Calculated properties

| crystal | case | theory | remark | result |
|---|---|---|---|---|
| amorphous Si3N4 surface with 4.3 NH2 nm⁻² and 4.3 NH nm⁻² | reaction N-H* + Hf(NEtMe)4 → N-Hf(NEtMe)3* + HNEtMe (Hf(NEtMe)4 = tetrakis(ethylmethylamido)hafnium) at a full inhibitor layer of acetylacetone (enol) (bound by Hacac + NH2* → C5H7O2* + NH3; 3.4 per nm²), less one molecule per cell,, 1.16 nm² cell, gas at 10 Pa | transition-state theory on HSE06-D3(BJ)//r2SCAN+rVV10 | not checked against measurements; from a constrained structure, not a true saddle; its edge-sharing tetrahedra may be unusually reactive; one patch of a glass that a learned potential made; the slab has a lower form; with estimated vibrations | log10 of the reaction probability per collision (250 °C) -26.6 |
| W (110), bare | reaction Mo(C6H6)2 → C12H11Mo* + H* (by C-H scission) at a full inhibitor layer of bis(dimethylamino)dimethylsilane (bound by SiMe2(NMe2)2 → SiC4H12N* + C2H6N*; 1.3 per nm²), 1.48 nm² cell, gas at 10 Pa | transition-state theory on optB88-vdW//r2SCAN+rVV10 | not checked against measurements; a structure isn't fully relaxed; the inhibitors move aside, over an unknown barrier; with estimated vibrations | log10 of the reaction probability per collision (250 °C) -7.1 |
| gas-phase silylation reaction Al(CH3)2Cl + SiH2Cl2 → Al(SiHCl2)(CH3)2 + HCl | - | transition-state theory with Eckart tunneling on ωB97M-V//ωB97X-D3(BJ) | not checked against measurements | log10 of the reaction probability per collision (100 °C, high-pressure limit) -29.0; log10 of the reaction probability per collision (200 °C, high-pressure limit) -24.0; log10 of the reaction probability per collision (300 °C, high-pressure limit) -20.7; log10 of the reaction probability per collision (400 °C, high-pressure limit) -18.3 |
| gas-phase oxygen transfer Ir(C2H4)Cp + N2O → IrO(C2H4)Cp + N2 | - | transition-state theory with Eckart tunneling on ωB97M-V//ωB97X-D3(BJ) | this method missed its lab check on rates; spin-contaminated | log10 of the reaction probability per collision (100 °C, high-pressure limit) -9.7; log10 of the reaction probability per collision (200 °C, high-pressure limit) -8.7; log10 of the reaction probability per collision (300 °C, high-pressure limit) -8.0; log10 of the reaction probability per collision (400 °C, high-pressure limit) -7.4 |
| clean C54-TiSi2(001) | reaction [C4H9S]* + MoCl5 → Cl* + [C4H9S]MoCl4 at a full inhibitor layer of butanethiol (bound by BuSH → C4H9S* + H*; 5.1 per nm²), less one molecule per cell,, 1.57 nm² cell, gas at 10 Pa | transition-state theory on optB88-vdW//r2SCAN+rVV10 | not checked against measurements; no saddle was found; the products lie above the transition state; the slab has a lower form; with estimated vibrations | log10 of the reaction probability per collision (400 °C) -2.1 |
| vapor-phase reaction between Ni(dmap)2 and a free H atom that yields Ni(CH3N(CH3)CH2CH(CH2)O)(dmap) and H2 | dmap: 1-dimethylamino-2-propoxide | transition-state theory with Eckart tunneling on ωB97M-V//ωB97X-D3(BJ) | not checked against measurements; spin-contaminated | log10 of the reaction probability per collision (100 °C, high-pressure limit) -7.3; log10 of the reaction probability per collision (200 °C, high-pressure limit) -6.2; log10 of the reaction probability per collision (300 °C, high-pressure limit) -5.5; log10 of the reaction probability per collision (400 °C, high-pressure limit) -4.9 |
| gas-phase silylation reaction Zn(CH3)2 + SiH4 → Zn(SiH3)(CH3) + CH4 | - | transition-state theory with Eckart tunneling on ωB97M-V//ωB97X-D3(BJ) | not checked against measurements | log10 of the reaction probability per collision (100 °C, high-pressure limit) -28.1; log10 of the reaction probability per collision (200 °C, high-pressure limit) -22.9; log10 of the reaction probability per collision (300 °C, high-pressure limit) -19.3; log10 of the reaction probability per collision (400 °C, high-pressure limit) -16.8 |
| gas-phase abstraction Ni(acac)2 + CH3 → Ni(CH3C(O)CHC(CH2)O)(acac) + CH4 | acac: acetylacetonate | transition-state theory with Eckart tunneling on ωB97M-V//ωB97X-D3(BJ) | not checked against measurements; a ground state's spin is unsure | log10 of the reaction probability per collision (100 °C, high-pressure limit) -9.2; log10 of the reaction probability per collision (200 °C, high-pressure limit) -8.3; log10 of the reaction probability per collision (300 °C, high-pressure limit) -7.7; log10 of the reaction probability per collision (400 °C, high-pressure limit) -7.2 |
| amorphous SiO2 with 4.1 OH per nm² | reaction O-H* + HfCp(NMe2)3 → O-Hf(C5H5)(NMe2)2* + HNMe2 (HfCp(NMe2)3 = (cyclopentadienyl)tris(dimethylamido)hafnium) at a full inhibitor layer of trimethoxy(propyl)silane (bound by Si(nPr)(OMe)3 + H* → SiC5H13O2* + CH4O; 2.8 per nm²), 1.45 nm² cell, gas at 10 Pa | transition-state theory on rev-vdW-DF2//r2SCAN+rVV10 | not checked against measurements; a higher saddle may lie on the way; no saddle was found; one patch of a glass that a learned potential made; the products lie above the transition state; the slab has a lower form; with estimated vibrations | log10 of the reaction probability per collision (250 °C) -36.3 |
| the gas-phase addition MoOF4 + SiH4 → Mo(SiH3)(OH)F4 | - | transition-state theory with Eckart tunneling on ωB97M-V//ωB97X-D3(BJ) | not checked against measurements; may be far slower at low pressure | log10 of the reaction probability per collision (100 °C, high-pressure limit) -35.1; log10 of the reaction probability per collision (200 °C, high-pressure limit) -28.6; log10 of the reaction probability per collision (300 °C, high-pressure limit) -24.2; log10 of the reaction probability per collision (400 °C, high-pressure limit) -21.1 |
| clean (100) surface of TiN | reaction Mo(PhEt)2 → C16H19Mo* + H* (by C-H scission, on the surface's metal atoms; Mo(PhEt)2 = bis(ethylbenzene)molybdenum) at a full inhibitor layer of 3-hexyne (bound by hexyne → C6H9* + ½ H2; 2.8 per nm²), less one molecule per cell,, 1.78 nm² cell, gas at 10 Pa | transition-state theory on rev-vdW-DF2//r2SCAN+rVV10 | not checked against measurements; a structure isn't fully relaxed; an unconfirmed saddle; with estimated vibrations | log10 of the reaction probability per collision (250 °C) -11.5 |
| gas-phase formation of Zr(NH2NH)F3 and HF from ZrF4 and N2H4 by protonolysis | - | transition-state theory with Eckart tunneling on ωB97M-V//ωB97X-D3(BJ) | this method missed its lab check on rates | log10 of the reaction probability per collision (100 °C, high-pressure limit) -9.5; log10 of the reaction probability per collision (200 °C, high-pressure limit) -8.4; log10 of the reaction probability per collision (300 °C, high-pressure limit) -7.7; log10 of the reaction probability per collision (400 °C, high-pressure limit) -7.2 |
| a-Al2O3 with a surface OH coverage of 7.2 per nm² | reaction Mo(C6H6)2 → Mo(C6H6)* + C6H6 at a full inhibitor layer of bis(dimethylamino)dimethylsilane (bound by SiMe2(NMe2)2 + H* → SiC4H12N* + C2H7N; 1.8 per nm²), less one molecule per cell,, 1.11 nm² cell, gas at 10 Pa | transition-state theory on r2SCAN+rVV10 | not checked against measurements; a structure isn't fully relaxed; from a constrained structure, not a true saddle; one patch of a glass that a learned potential made; the slab has a lower form; the true top may be higher; with estimated vibrations | log10 of the reaction probability per collision (250 °C) -17.5 |
| a-HfO2 with a surface OH coverage of 6.7 per nm² | reaction O-H* + BCl3 → O-BCl2* + HCl, 1.19 nm² cell, gas at 10 Pa | transition-state theory on optB88-vdW//r2SCAN+rVV10 | r2SCAN+rVV10 missed its lab check on sticking probabilities; one patch of a glass that a learned potential made; the products lie above the transition state; the saddle covers only an earlier part of the step; with estimated vibrations | log10 of the reaction probability per collision (250 °C) 0.0 |
| the gas-phase ligand exchange Ir(MeCp)(chd) + AlCl3 → Ir(chd)Cl + Al(MeCp)Cl2 | chd: 1,3-cyclohexadiene | transition-state theory with Eckart tunneling on ωB97M-V//ωB97X-D3(BJ) | not checked against measurements; in ωB97M-V at 300 °C it's limited by the products' separation, so only an upper bound | log10 of the reaction probability per collision (100 °C, high-pressure limit) -20.4; log10 of the reaction probability per collision (200 °C, high-pressure limit) -15.8; log10 of the reaction probability per collision (300 °C, high-pressure limit) -12.8; log10 of the reaction probability per collision (400 °C, high-pressure limit) -10.7 |
| bare Ta(110) | reaction MoOCl4 → MoOCl3* + Cl*, 1.23 nm² cell, gas at 10 Pa | transition-state theory on r2SCAN+rVV10 | this method missed its lab check on sticking probabilities; a lower, reacted state exists; an upper limit; no saddle was found | log10 of the reaction probability per collision (250 °C) 0.0 |